{"compound": "intermetallic La3Cu3Bi4", "space_group": "I-43d, No. 220", "method": "r2SCAN+rVV10", "energy above the convex hull [meV atom⁻¹]": 8, "E_coh [eV per atom]": 4.31, "mass density [g/cm3]": 9.52, "formation energy with SOC [eV per atom]": -0.754}
{"compound": "indium gallium sulfide (In4GaS6)", "space_group": "Cc, No. 9", "method": "HSE06 hybrid DFT", "theoretical E_gap [eV]": 0.0}
{"compound": "FePtAl2", "space_group": "Fm-3m", "method": "r2SCAN meta-GGA", "450 nm reflectance [%]": 51, "550 nm reflectance [%]": 59, "633 nm reflectance [%]": 59, "650 nm reflectance [%]": 60}
{"compound": "scandium titanium antimonide (ScTi2Sb)", "space_group": "Cmcm, No. 63", "method": "r2SCAN meta-GGA", "ρ × λ (worst axis) [×10⁻¹⁶ Ω m²]": 30.2}
{"compound": "AgTa3S6", "space_group": "P63/mcm", "method": "r2SCAN meta-GGA", "elastic constant C11 [GPa]": 197, "elastic constant C12 [GPa]": 65.4, "elastic constant C13 [GPa]": 24.9, "elastic constant C33 [GPa]": 65.2, "elastic constant C44 [GPa]": 9.8}
{"compound": "intermetallic Sr8Pt2In", "space_group": "C2/m, No. 12", "method": "r2SCAN meta-GGA", "Pt 5d electron count per atom (filled states)": 9.5, "EF-referenced center of mass of the occupied Pt 5d partial DOS [eV]": -2.86, "In 5s electron count per atom (filled states)": 1.7, "EF-referenced center of mass of the occupied In 5s partial DOS [eV]": -4.99, "In 5p electron count per atom (filled states)": 3.5, "EF-referenced center of mass of the occupied In 5p partial DOS [eV]": -0.96}
{"compound": "Mg2Rh3P", "space_group": "R-3m", "method": "r2SCAN meta-GGA", "elastic constant C11 [GPa]": 268, "elastic constant C12 [GPa]": 96.9, "elastic constant C13 [GPa]": 113, "elastic constant C33 [GPa]": 295, "elastic constant C44 [GPa]": 56.5, "elastic constant C14 [GPa]": 11.0}
{"compound": "Pd4SnSi3", "space_group": "Pm", "method": "r2SCAN meta-GGA", "imaginary dielectric function ε2 (interband only) at 3 eV": 14, "imaginary dielectric function ε2 (interband only) at 5 eV": 8.3}